Calculations on the first-order saddle point on the gas-phase ligand-exchange pathway from SnCl4 + GeH4 to SnHCl3 + GeH3Cl (via the spin-singlet route) with ωB97X-D3(BJ) yield a length of the forming Ge–Cl bond of 2.52 Å and a Mayer bond order between the bond-forming Ge and Cl atoms of 0.47.
With ωB97X-D3(BJ), we obtain for a ligand-transfer intermediate in the gas-phase reaction PtCl2(CO)2 + GeH4 → PtHCl(CO)2 + GeH3Cl (on the singlet surface, with no reacting bonds present except the existing Pt–Cl and the new Pt–H) a d(Ge–Cl) for the bond formed by the reaction of 3.08 Å and a MBO of the Ge–Cl bond that forms in the reaction of 0.11.
Calculations on the product complex of the gas-phase ligand exchange GeH2Cl2 + AlH3 → GeH3Cl + AlH2Cl (singlet) with ωB97X-D3(BJ) yield a r(Ge–Cl) of the scissile bond of 3.43 Å, a Mayer bond order for the germanium–chlorine bond that undergoes cleavage in the reaction of 0.06, a r(Al–H) of the scissile bond of 3.27 Å, a Mayer bond order for the aluminum–hydrogen bond that undergoes cleavage in the reaction of 0.00, a d(Ge–H) for the bond formed by the reaction of 1.52 Å and a MBO of the Ge–H bond that forms in the reaction of 0.95.